Compound, System, Method, Remark, Result
gaseous MoH⁻, "quintet, anion of: molybdenum monohydride", ωB97X-D3(BJ), a ground state's spin is unsure, Hirshfeld charge on Mo -0.75 e; Hirshfeld charge on H -0.25 e; Hirshfeld spin density on Mo 4.00; Hirshfeld spin density on H 0.00
gaseous MoFCl⁺, "quartet, cation of: chlorofluoromolybdenum", ωB97X-D3(BJ), -, Hirshfeld charge on Mo 1.08 e; Hirshfeld charge on F -0.13 e; Hirshfeld charge on Cl 0.06 e; Hirshfeld spin density on Mo 2.89; Hirshfeld spin density on F 0.06; Hirshfeld spin density on Cl 0.05
gaseous Mo(NtBu)⁺, "quartet, cation of: (tert-butylimido)molybdenum", ωB97X-D3(BJ), -, Hirshfeld charge on Mo 0.86 e; Hirshfeld charge of the tert-butylimido group 0.14 e; Hirshfeld spin density on Mo 3.19; net spin on the NC(CH₃)₃ ligand by Hirshfeld partitioning -0.19
gaseous MoCl4(NCMe)2⁺, "doublet, cation of: bis(acetonitrile)tetrachloromolybdenum", ωB97X-D3(BJ), -, Hirshfeld charge on Mo 0.71 e; charge on each chlorine atom by Hirshfeld partitioning -0.07 e; Hirshfeld charge on each acetonitrile ligand 0.29 e; Hirshfeld spin density on Mo 0.77; lowest Hirshfeld spin population on a single Cl atom -0.01; maximum Hirshfeld spin population on a single Cl atom 0.10
gaseous MoO2(OH)2⁻, "doublet, anion of: dihydroxodioxomolybdenum", ωB97X-D3(BJ), -, Hirshfeld charge on Mo 0.71 e; stockholder (Hirshfeld) charge on each O atom attached solely to the central Mo -0.52 e; minimum Hirshfeld charge of any OH ligand -0.34 e; highest Hirshfeld charge on an OH ligand -0.33 e; Hirshfeld spin density on Mo 0.83; Hirshfeld spin population per terminal O on the central Mo 0.03
gaseous MoO(NH2)2⁻, "doublet, anion of: diamidooxomolybdenum", ωB97X-D3(BJ), -, Hirshfeld charge on Mo 0.20 e; Hirshfeld charge on O -0.51 e; net Hirshfeld charge per NH₂ group -0.35 e; Hirshfeld spin density on Mo 0.94; Hirshfeld spin density on O -0.03; integrated Hirshfeld spin density on each amido ligand 0.04
gaseous MoCl2(OH), name: dichloro(hydroxo)molybdenum, ωB97X-D3(BJ), -, Hirshfeld charge on Mo 0.61 e; charge on each chlorine atom by Hirshfeld partitioning -0.23 e; Hirshfeld charge on the hydroxyl group -0.16 e; Hirshfeld spin density on Mo 2.69; Hirshfeld spin on each Cl 0.11; unpaired spin population on the hydroxyl ligand from Hirshfeld analysis 0.08
gaseous MoFCl3⁺, "doublet, cation of: trichlorofluoromolybdenum", ωB97X-D3(BJ), -, Hirshfeld charge on Mo 0.91 e; Hirshfeld charge on F -0.12 e; charge on each chlorine atom by Hirshfeld partitioning 0.07 e; Hirshfeld spin density on Mo 0.74; Hirshfeld spin density on F 0.03; lowest Hirshfeld spin population on a single Cl atom 0.04
gaseous MoO2Cl2(OMe2)⁺, "doublet, in loosely held pieces, cation of: dichloro(dimethyl ether)dioxomolybdenum", ωB97X-D3(BJ), -, Hirshfeld charge on Mo 0.90 e; charge on each chlorine atom by Hirshfeld partitioning -0.07 e; Hirshfeld spin density on Mo -0.01; Hirshfeld spin on each Cl 0.00
gaseous Mo(CO)5(PH3)⁻, "doublet, anion of: pentacarbonyl(phosphine)molybdenum", ωB97X-D3(BJ), the ion is at best metastable, Hirshfeld charge on Mo 0.13 e; lowest Hirshfeld charge on any carbonyl ligand -0.23 e; maximum Hirshfeld ligand charge q_max(CO) -0.20 e; Hirshfeld (stockholder) charge on the phosphane ligand -0.01 e; Hirshfeld spin density on Mo 0.03; Hirshfeld spin population per carbonyl ligand (minimum value) -0.01
gaseous MoCpMe(CO)3⁺, "doublet, cation of: tricarbonyl(cyclopentadienyl)(methyl)molybdenum", ωB97X-D3(BJ), -, Hirshfeld charge on Mo 0.46 e; Hirshfeld charge on the Cp ligand 0.30 e; Hirshfeld charge of the methyl ligand -0.09 e; lowest Hirshfeld charge on any carbonyl ligand 0.08 e; maximum Hirshfeld ligand charge q_max(CO) 0.12 e; Hirshfeld spin density on Mo 0.68
gaseous MoCl3(OtBu)⁺, "doublet, cation of: (tert-butoxo)trichloromolybdenum", ωB97X-D3(BJ), -, Hirshfeld charge on Mo 0.82 e; lowest Cl Hirshfeld atomic charge -0.03 e; most positive Hirshfeld charge on a single Cl atom 0.00 e; sum of Hirshfeld atomic charges over the tert-butoxido ligand 0.24 e; Hirshfeld spin density on Mo 0.74; lowest Hirshfeld spin population on a single Cl atom 0.03